Within r²SCAN with HSE06's shift, melt-quenched amorphous Si₀.₅Mg₀.₂₇Y₀.₂₃O₁.₆₁₅ (remark: a learned potential made the glass) is found to have a computed band gap energy by the Tauc method of 6.22 eV and a n(633 nm) of 1.681.

Within r²SCAN with HSE06's shift, melt-quenched amorphous Zr₀.₅₂Sr₀.₃₃La₀.₁₅O₁.₅₉₅ (remark: a learned potential made the glass) is found to have a computed band gap energy by the Tauc method of 5.12 eV and a n(633 nm) of 2.011.

Within r²SCAN with HSE06's shift, amorphous B53Al47 oxide (remark: a learned potential made the glass) is found to have a computed band gap energy by the Tauc method of 6.75 eV and a n(633 nm) of 1.568.

Within r²SCAN with HSE06's shift, melt-quenched amorphous Ge₁₆S₂₃Sb₂₁Se₄₀ (remark: a learned potential made the glass; this method failed a lab check: Tauc gap, between like materials) is found to have a computed band gap energy by the Tauc method of 1.84 eV.

Within r²SCAN with HSE06's shift, melt-quenched amorphous Zr₀.₇₅W₀.₂₅O₂.₂₅ (remark: a learned potential made the glass) is found to have a computed band gap energy by the Tauc method of 4.17 eV and a n(633 nm) of 2.147.

Within r²SCAN with HSE06's shift, amorphous Zr66Si27Mg7 oxide (remark: a learned potential made the glass) is found to have a computed band gap energy by the Tauc method of 5.28 eV and a n(633 nm) of 1.999.

melt-quenched amorphous Zn₀.₄₂Sn₀.₂₇W₀.₁₈Si₀.₁₃O₁.₇₆ was studied in r²SCAN with HSE06's shift (remark: a learned potential made the glass), where its computed band gap energy by the Tauc method equals 3.72 eV and its n(633 nm) equals 1.932.

melt-quenched amorphous Sb₁₅Si₁₉Te₆₆ was studied in r²SCAN with HSE06's shift (remark: a learned potential made the glass; this method failed a lab check: Tauc gap, between like materials), where its computed band gap energy by the Tauc method equals 0.978 eV.

amorphous As45Si20Te35 was studied in r²SCAN with HSE06's shift (remark: a learned potential made the glass; this method failed a lab check: Tauc gap, between like materials), where its computed band gap energy by the Tauc method equals 0.945 eV.

Within r²SCAN with HSE06's shift, melt-quenched amorphous As₃₅Ge₃₀Se₃₅ (remark: a learned potential made the glass; this method failed a lab check: Tauc gap, between like materials) is found to have a computed band gap energy by the Tauc method of 0.832 eV.

amorphous Si77Al23 oxynitride with 68% N was studied in r²SCAN with HSE06's shift (remark: a learned potential made the glass), where its computed band gap energy by the Tauc method equals 4.83 eV and its n(633 nm) equals 1.914.

Within r²SCAN with HSE06's shift, melt-quenched amorphous Sn₀.₅₈Si₀.₂₅In₀.₁₁Ga₀.₀₆O₁.₉₁₅ (remark: a learned potential made the glass) is found to have a computed band gap energy by the Tauc method of 2.82 eV and a n(633 nm) of 1.908.